Q: What does r²SCAN give for hafnium cobalt silicide (HfCoSi) (Pnma, no. 62) (+2.4% biaxial strain in the (001) plane)?
A: The atomic volume is 14.6 Å^3/atom.

Task: estimate the r²SCAN result for Pt6CoSi7 (P4/mmm).
Answer: atomic volume 13.7 Å^3/atom

Task: estimate the GGA-PBEsol result for L12 Co3V (+2.4% biaxial strain in the (001) plane, other dimensions held).
Answer: computed VBM–CBM gap 0.00 eV

Task: estimate the r2SCAN+rVV10 result for SiBi4Se7 (P-3m1) (-1.5% biaxial strain in the (0001) plane).
Answer: atomic volume 27.1 Å^3/atom

Task: estimate the r²SCAN result for AgCu3Ge2S4Se2 (P1, no. 1).
Answer: formation energy -0.35 eV per atom

Q: What does PET-MAD-S 1.6 (machine-learned potential) give for indium gallium aluminum arsenide (In2Ga2Al3As7) (R3m, no. 160)?
A: The formation energy is -0.48 eV per atom.

Q: What does r²SCAN give for Zr8MnNi (C2/m)?
A: The DOS near E_F (about ±0.2 eV) is 1.099 states/eV per atom.

Q: What does r²SCAN give for scandium palladium silicide (Sc2PdSi2) (C2/m, no. 12)?
A: The shortest center-to-vertex distance in the Pd coordination polyhedron is 2.416 Å and the maximum distance from Pd to its first-shell neighbors is 2.541 Å.

Q: What does MS2 give for rock-salt YSb (Fm-3m)?
A: The DOS near E_F (about ±0.2 eV) is 0.136 states/eV per atom.

Task: estimate the r²SCAN result for Ni2CoWMoSi4 (P1, no. 1).
Answer: DOS near E_F (about ±0.4 eV) 0.462 states/eV per atom

Q: What does DFT-LDA give for scandium carbide (Sc2C) (P-3m1, no. 164) (-0.75% biaxial strain in the (0001) plane)?
A: The DOS near E_F (about ±0.2 eV) is 0.901 states/eV per atom, the mean Fermi velocity ⟨v_F⟩ is 2.138 10⁵ m/s and the average in-plane stress (tensile positive) is -1.987 GPa.

Task: estimate the SCAN+rVV10 result for In5SbS9 (P31m, no. 157).
Answer: atomic volume 23.0 Å^3/atom